DFT (r2SCAN) gives Ti₃NbB₄ (titanium niobium boride) (space group Pm, #6) (remark: metallic, and in good metals electrons carry most of the heat) a ratio of bulk to shear moduli (K/G) of 1.13, a longitudinal wave velocity of 9.64 km/s, a shear-wave speed cs of 6.15 km/s, an average acoustic velocity of 6.76 km/s, a Debye temperature (ΘD) of 910 K and a κ_min of 2.5 W m-1 K-1.

DFT (r2SCAN) gives the Mg-Ti-Zn-In compound MgTiZnIn (space group Pmmm, #47) (remark: metallic, and in good metals electrons carry most of the heat) a ratio of bulk to shear moduli (K/G) of 1.47, a longitudinal wave velocity of 5.12 km/s, a shear-wave speed cs of 3.06 km/s, an average acoustic velocity of 3.39 km/s, a Debye temperature (ΘD) of 384 K and a κ_min of 0.91 W m-1 K-1.

DFT (r2SCAN) predicts that MgRhPdCu (space group F-43m) (remark: metallic, and in good metals electrons carry most of the heat) has a ratio of bulk to shear moduli (K/G) of 3.16, a longitudinal wave velocity of 4.91 km/s, a shear-wave speed cs of 2.32 km/s, an average acoustic velocity of 2.61 km/s, a Debye temperature (ΘD) of 323 K and a κ_min of 0.92 W m-1 K-1.

DFT (r2SCAN) gives FeRh₄Zn₂Ge (iron rhodium zinc germanide) (space group P4/mmm, #123) (remark: metallic, and in good metals electrons carry most of the heat) a ratio of bulk to shear moduli (K/G) of 2.23, a longitudinal wave velocity of 5.70 km/s, a shear-wave speed cs of 3.02 km/s, an average acoustic velocity of 3.37 km/s, a Debye temperature (ΘD) of 423 K and a κ_min of 1.2 W m-1 K-1.

DFT (r2SCAN) gives the La-Y-Ag compound LaY₅Ag₆ (space group Cmmm, #65) (remark: metallic, and in good metals electrons carry most of the heat) a ratio of bulk to shear moduli (K/G) of 2.50, a longitudinal wave velocity of 3.89 km/s, a shear-wave speed cs of 1.99 km/s, an average acoustic velocity of 2.22 km/s, a Debye temperature (ΘD) of 228 K and a κ_min of 0.52 W m-1 K-1.

DFT (r2SCAN) gives Ca₆Ag₁₆N (calcium silver nitride) (space group Im3̄m, #229) (remark: metallic, and in good metals electrons carry most of the heat) a ratio of bulk to shear moduli (K/G) of 2.64, a longitudinal wave velocity of 3.98 km/s, a shear-wave speed cs of 2.00 km/s, an average acoustic velocity of 2.24 km/s, a Debye temperature (ΘD) of 244 K and a κ_min of 0.59 W m-1 K-1.

DFT (r2SCAN) predicts that ordered Y₃PTe₀.₅Se₁.₅ (space group C2/m, #12) (remark: metallic, and in good metals electrons carry most of the heat) has a ratio of bulk to shear moduli (K/G) of 1.60, a longitudinal wave velocity of 5.14 km/s, a shear-wave speed cs of 3.00 km/s, an average acoustic velocity of 3.32 km/s, a Debye temperature (ΘD) of 340 K and a κ_min of 0.73 W m-1 K-1.

DFT (r2SCAN) gives the Sc-Mg compound Sc₃Mg₁₃ (space group Amm2, #38) (remark: metallic, and in good metals electrons carry most of the heat) a ratio of bulk to shear moduli (K/G) of 2.21, a longitudinal wave velocity of 5.85 km/s, a shear-wave speed cs of 3.11 km/s, an average acoustic velocity of 3.48 km/s, a Debye temperature (ΘD) of 365 K and a κ_min of 0.83 W m-1 K-1.

DFT (r2SCAN) predicts that La2Ga6Al (space group P-3m1) (remark: metallic, and in good metals electrons carry most of the heat) has a ratio of bulk to shear moduli (K/G) of 1.56, a longitudinal wave velocity of 4.58 km/s, a shear-wave speed cs of 2.69 km/s, an average acoustic velocity of 2.99 km/s, a Debye temperature (ΘD) of 325 K and a κ_min of 0.74 W m-1 K-1.

r2SCAN+rVV10 predicts that ordered Sn₀.₁₂₅Ge₀.₈₇₅Te (space group R3m, #160) has a ratio of bulk to shear moduli (K/G) of 1.34, a longitudinal wave velocity of 3.41 km/s, a shear-wave speed cs of 2.09 km/s, an average acoustic velocity of 2.31 km/s, a Debye temperature (ΘD) of 226 K and a κ_min of 0.46 W m-1 K-1.

DFT (r2SCAN) predicts that the Sc-Pt-Sn compound ScPtSn (space group P6̄2c, #190) (remark: metallic, and in good metals electrons carry most of the heat) has a ratio of bulk to shear moduli (K/G) of 2.14, a longitudinal wave velocity of 4.55 km/s, a shear-wave speed cs of 2.44 km/s, an average acoustic velocity of 2.72 km/s, a Debye temperature (ΘD) of 302 K and a κ_min of 0.73 W m-1 K-1.

r2SCAN+rVV10 gives C₂₄H₂₃BrO₃ (space group P1, #1) a ratio of bulk to shear moduli (K/G) of 2.85, a longitudinal wave velocity of 3.37 km/s, a shear-wave speed cs of 1.65 km/s, an average acoustic velocity of 1.85 km/s, a Debye temperature (ΘD) of 260 K and a κ_min of 0.83 W m-1 K-1.

DFT (r2SCAN) gives Pr₃Cu₃Sb₄ (praseodymium copper antimonide) (space group I4̄3d, #220) a ratio of bulk to shear moduli (K/G) of 1.50, a longitudinal wave velocity of 4.33 km/s, a shear-wave speed cs of 2.58 km/s, an average acoustic velocity of 2.85 km/s, a Debye temperature (ΘD) of 296 K and a κ_min of 0.64 W m-1 K-1.

r2SCAN+rVV10 gives Ba₂ZnSb₂ (barium zinc antimonide) (space group Ibam, #72) a ratio of bulk to shear moduli (K/G) of 1.85, a longitudinal wave velocity of 3.39 km/s, a shear-wave speed cs of 1.90 km/s, an average acoustic velocity of 2.12 km/s, a Debye temperature (ΘD) of 192 K and a κ_min of 0.37 W m-1 K-1.

DFT (r2SCAN) predicts that the V-Mn-Co-Ga compound VMnCoGa (space group P4̄3m, #215) (remark: metallic, and in good metals electrons carry most of the heat) has a ratio of bulk to shear moduli (K/G) of 1.00, a longitudinal wave velocity of 5.33 km/s, a shear-wave speed cs of 3.49 km/s, an average acoustic velocity of 3.82 km/s, a Debye temperature (ΘD) of 493 K and a κ_min of 1.3 W m-1 K-1.

DFT (r2SCAN) gives the Sc-Ru-Al-Sn compound Sc₃RuAl₃Sn₂ (space group P6̄2m, #189) (remark: metallic, and in good metals electrons carry most of the heat) a ratio of bulk to shear moduli (K/G) of 1.53, a longitudinal wave velocity of 5.66 km/s, a shear-wave speed cs of 3.34 km/s, an average acoustic velocity of 3.70 km/s, a Debye temperature (ΘD) of 409 K and a κ_min of 0.95 W m-1 K-1.

DFT (r2SCAN) gives K2LiIrF6 (space group Fm-3m) a ratio of bulk to shear moduli (K/G) of 2.29, a longitudinal wave velocity of 4.24 km/s, a shear-wave speed cs of 2.23 km/s, an average acoustic velocity of 2.50 km/s, a Debye temperature (ΘD) of 315 K and a κ_min of 0.87 W m-1 K-1.

DFT (r2SCAN) gives the Cr-Al compound CrAl₄ (space group I4/m, #87) (remark: metallic, and in good metals electrons carry most of the heat) a ratio of bulk to shear moduli (K/G) of 1.86, a longitudinal wave velocity of 6.71 km/s, a shear-wave speed cs of 3.76 km/s, an average acoustic velocity of 4.18 km/s, a Debye temperature (ΘD) of 504 K and a κ_min of 1.3 W m-1 K-1.

DFT (r2SCAN) gives InAl3(BO3)4 (space group R32) a ratio of bulk to shear moduli (K/G) of 1.90, a longitudinal wave velocity of 9.35 km/s, a shear-wave speed cs of 5.20 km/s, an average acoustic velocity of 5.79 km/s, a Debye temperature (ΘD) of 835 K and a κ_min of 2.6 W m-1 K-1.

DFT (r2SCAN) predicts that the La-Ir-In compound La₂IrIn (space group Cmcm, #63) (remark: metallic, and in good metals electrons carry most of the heat) has a ratio of bulk to shear moduli (K/G) of 2.48, a longitudinal wave velocity of 3.20 km/s, a shear-wave speed cs of 1.64 km/s, an average acoustic velocity of 1.84 km/s, a Debye temperature (ΘD) of 178 K and a κ_min of 0.38 W m-1 K-1.

DFT (r2SCAN) gives ScMgAg4 (space group Cmmm) (remark: metallic, and in good metals electrons carry most of the heat) a ratio of bulk to shear moduli (K/G) of 3.26, a longitudinal wave velocity of 4.05 km/s, a shear-wave speed cs of 1.89 km/s, an average acoustic velocity of 2.13 km/s, a Debye temperature (ΘD) of 241 K and a κ_min of 0.63 W m-1 K-1.

DFT (r2SCAN) predicts that the Ni-Ga compound NiGa₂ (space group Fm3̄m, #225) (remark: metallic, and in good metals electrons carry most of the heat) has a ratio of bulk to shear moduli (K/G) of 2.79, a longitudinal wave velocity of 4.96 km/s, a shear-wave speed cs of 2.44 km/s, an average acoustic velocity of 2.74 km/s, a Debye temperature (ΘD) of 332 K and a κ_min of 0.91 W m-1 K-1.

DFT (r2SCAN) gives Ba₂GeN₂ (space group Cmce, #64) (remark: metallic, and in good metals electrons carry most of the heat) a ratio of bulk to shear moduli (K/G) of 2.52, a longitudinal wave velocity of 3.73 km/s, a shear-wave speed cs of 1.90 km/s, an average acoustic velocity of 2.13 km/s, a Debye temperature (ΘD) of 225 K and a κ_min of 0.53 W m-1 K-1.

DFT (r2SCAN) predicts that SrTb₂S₄ (strontium terbium sulfide) (space group Pnma, #62) has a ratio of bulk to shear moduli (K/G) of 1.85, a longitudinal wave velocity of 4.56 km/s, a shear-wave speed cs of 2.56 km/s, an average acoustic velocity of 2.85 km/s, a Debye temperature (ΘD) of 290 K and a κ_min of 0.63 W m-1 K-1.

DFT (r2SCAN) predicts that the Nd-Mg-Ni compound NdMg₂Ni₉ (space group R3̄m, #166) (remark: metallic, and in good metals electrons carry most of the heat) has a ratio of bulk to shear moduli (K/G) of 2.10, a longitudinal wave velocity of 5.60 km/s, a shear-wave speed cs of 3.02 km/s, an average acoustic velocity of 3.37 km/s, a Debye temperature (ΘD) of 424 K and a κ_min of 1.2 W m-1 K-1.

DFT (r2SCAN) predicts that La₂ScRh₄Ge₃ (lanthanum scandium rhodium germanide) (space group P4̄m2, #115) (remark: metallic, and in good metals electrons carry most of the heat) has a ratio of bulk to shear moduli (K/G) of 3.12, a longitudinal wave velocity of 4.73 km/s, a shear-wave speed cs of 2.24 km/s, an average acoustic velocity of 2.52 km/s, a Debye temperature (ΘD) of 281 K and a κ_min of 0.72 W m-1 K-1.

r2SCAN+rVV10 predicts that MgSn2Sb2 (space group Cmc21) (remark: metallic, and in good metals electrons carry most of the heat) has a ratio of bulk to shear moduli (K/G) of 2.49, a longitudinal wave velocity of 3.08 km/s, a shear-wave speed cs of 1.57 km/s, an average acoustic velocity of 1.76 km/s, a Debye temperature (ΘD) of 172 K and a κ_min of 0.37 W m-1 K-1.

r2SCAN+U predicts that Ca₂ScMoO₆ (calcium scandium molybdenum oxide) (space group P2₁/c, #14) has a ratio of bulk to shear moduli (K/G) of 1.90, a longitudinal wave velocity of 8.00 km/s, a shear-wave speed cs of 4.45 km/s, an average acoustic velocity of 4.95 km/s, a Debye temperature (ΘD) of 643 K and a κ_min of 1.8 W m-1 K-1.

r2SCAN+rVV10 predicts that Sb₄Te₂Se (space group R3̄m, #166) (remark: metallic, and in good metals electrons carry most of the heat) has a ratio of bulk to shear moduli (K/G) of 1.62, a longitudinal wave velocity of 3.12 km/s, a shear-wave speed cs of 1.82 km/s, an average acoustic velocity of 2.01 km/s, a Debye temperature (ΘD) of 191 K and a κ_min of 0.38 W m-1 K-1.

DFT (r2SCAN) predicts that the Sr-Ir-Zn compound SrIr₂Zn₅ (space group Immm, #71) (remark: metallic, and in good metals electrons carry most of the heat) has a ratio of bulk to shear moduli (K/G) of 1.91, a longitudinal wave velocity of 3.13 km/s, a shear-wave speed cs of 1.74 km/s, an average acoustic velocity of 1.93 km/s, a Debye temperature (ΘD) of 215 K and a κ_min of 0.51 W m-1 K-1.

DFT (r2SCAN) gives LaPtO₃ (lanthanum platinum oxide) (space group Pbcm, #57) a ratio of bulk to shear moduli (K/G) of 2.52, a longitudinal wave velocity of 4.60 km/s, a shear-wave speed cs of 2.34 km/s, an average acoustic velocity of 2.63 km/s, a Debye temperature (ΘD) of 317 K and a κ_min of 0.85 W m-1 K-1.

DFT (r2SCAN) gives SrScIrO6 (space group P312) a ratio of bulk to shear moduli (K/G) of 2.41, a longitudinal wave velocity of 5.14 km/s, a shear-wave speed cs of 2.65 km/s, an average acoustic velocity of 2.97 km/s, a Debye temperature (ΘD) of 365 K and a κ_min of 0.99 W m-1 K-1.